DFT results

diamond (C), point defect Mg(C) by r²SCAN => shortest Mg–C separation, defect charge 0 1.82 Å, Δr(Mg) from the lattice site, q = 0 0.02 Å, shortest Mg–C separation, defect charge -1 1.82 Å, Δr(Mg) from the lattice site, q = -1 0.02 Å, shortest Mg–C separation, defect charge -2 1.81 Å, Δr(Mg) from the lattice site, q = -2 0.01 Å